Calculated properties

Compound & Symmetry & Case & Functional & Remark & Result \\
\hline
Ti3SiC2 & P63/mmc & Be on C's site & r²SCAN & not checked against measurements & defect formation energy of dissolved Be, carbon chemical potential from diamond, Be from its bulk 3.85 eV \\
Al$_3$Sc & Pm$\bar{3}$m, #221 & Cd dopant on an Al site (Cd$_{Al}$), chemical-potential range limited by precipitation of the pure elements or by vacancies forming spontaneously, without other compounds as competing phases & r²SCAN & not checked against measurements & dissolution energy of Cd from bulk Cd (Al-rich) 0.43 eV; dissolution energy of Cd from bulk Cd (Sc-rich) -0.22 eV \\
V interstitial in a-TaB$_2$ & - & starting positions at the largest voids, after relaxation, mean over sites & r²SCAN & not checked against measurements; a learned potential made the glass & E$_{sol}$ vs. bulk V -0.76 eV \\
Ru2Al3 & I4/mmm & Ca on Al's site, the lowest of the inequivalent sites, rich limits set by the pure elements or spontaneous vacancies, ignoring other compounds & RPBE on r²SCAN geometries & not checked against measurements & dissolution energy of Ca from bulk Ca (Ru-rich) 1.78 eV; dissolution energy of Ca from bulk Ca (Al-rich) 2.90 eV \\
Ta$_4$N$_3$ & I4/mmm, #139 & Ru interstitial (Ru$_{i}$), ordered-vacancy NaCl-type structure & r²SCAN & not checked against measurements; the ideal crystal is unstable in this method & Ru defect formation energy (reference: elemental bulk Ru) 6.05 eV \\
NbC & Fm$\bar{3}$m, #225 & Bi dopant on a C site (Bi$_{C}$) & RPBE on r²SCAN geometries & not checked against measurements; the ideal crystal is unstable in this method & defect formation energy of dissolved Bi, carbon chemical potential from diamond, Bi from its bulk 8.79 eV \\
Ta$_2$C & P$\bar{3}$m1, #164 & Fe dopant on a Ta site (Fe$_{Ta}$) & optB86b-vdW on r²SCAN geometries & not checked against measurements & dissolution energy of Fe with elemental bulk Fe and Ta as reference states 2.23 eV \\
RuTi & Pm$\bar{3}$m, #221 & Ir dopant on a Ru site (Ir$_{Ru}$), chemical-potential range limited by precipitation of the pure elements or by vacancies forming spontaneously, without other compounds as competing phases & RPBE on r²SCAN geometries & not checked against measurements & dissolution energy of Ir from bulk Ir (Ru-rich) -0.40 eV; dissolution energy of Ir from bulk Ir (Ti-rich) -1.88 eV \\
Rh interstitial in a-Y$_2$Si$_2$O$_7$ & - & q = +1 e, Fermi level in mid-gap, arithmetic mean over the global-minimum sites of the cells & PBEsol on r²SCAN geometries & not checked against measurements; a learned potential made the glass & E$_{sol}$ vs. bulk Rh 2.57 eV; dissolution energy with respect to a free Rh atom -4.11 eV \\
Au & Fm$\bar{3}$m, #225 & Os substitutional (Os$_{Au}$) & r²SCAN & not checked against measurements & Os defect formation energy (reference: elemental bulk Os) 2.59 eV \\
MoSi$_2$ & I4/mmm, #139 & V_Mo–H complex, H coordinated by 1 Si, vacancy formation energy included, H referenced to H$_2$ gas and removed Mo to elemental Mo & PBEsol on rescaled r²SCAN geometries & not checked against measurements; vacancy energies converge slowly with the cell's size in this crystal & E$_{sol}$ (no ZPE) 4.31 eV; dissolution energy with r2SCAN zero-point correction 4.36 eV \\
Nb$_4$N$_3$ & I4/mmm, #139 & Ni dopant on a Nb site (Ni$_{Nb}$), most stable of the symmetry-inequivalent sites, chemical-potential limits from the pure elements or the onset of spontaneous vacancies, other compounds neglected & optB86b-vdW on r²SCAN geometries & not checked against measurements & dissolution energy of Ni from bulk Ni (Nb-rich) 2.55 eV; dissolution energy of Ni from bulk Ni (N-rich) 0.53 eV \\
Ti$_5$Si$_3$ & P6$_3$/mcm, #193 & Ca dopant on a Si site (Ca$_{Si}$), chemical-potential range limited by precipitation of the pure elements or by vacancies forming spontaneously, without other compounds as competing phases & PBEsol on r²SCAN geometries & not checked against measurements & dissolution energy of Ca from bulk Ca (Ti-rich) 3.83 eV; dissolution energy of Ca from bulk Ca (Si-rich) 6.06 eV \\
TiC & Fm$\bar{3}$m, #225 & Cd dopant on a C site (Cd$_{C}$) & optB86b-vdW on r²SCAN geometries & not checked against measurements & defect formation energy of dissolved Cd, carbon chemical potential from diamond, Cd from its bulk 5.51 eV \\
WC & P-6m2 & Os on W's site, rich limits set by the pure elements or spontaneous vacancies, ignoring other compounds & PBEsol on r²SCAN geometries & not checked against measurements & dissolution energy of Os from bulk Os (W-rich) 1.05 eV; dissolution energy of Os from bulk Os (C-rich) 0.56 eV \\
CoSi & P2$_1$3, #198 & V_Co–N complex, 3 Si and 1 Co around N, counting Co vacancy formation relative to pure Co, N supplied by NH$_3$ with loss of H$_2$ & RPBE on rescaled r²SCAN geometries & not checked against measurements & E$_{sol}$ (no ZPE) 4.56 eV; dissolution energy with r2SCAN zero-point correction 4.16 eV \\